Calculated properties

[rev-vdW-DF2] trigonal In3GaTe4 in P3m1: E_form = -0.3 eV/atom
[r2SCAN+D3(BJ)] Sn4O4TeS3 in I4mm: atomic volume = 17 A^3/atom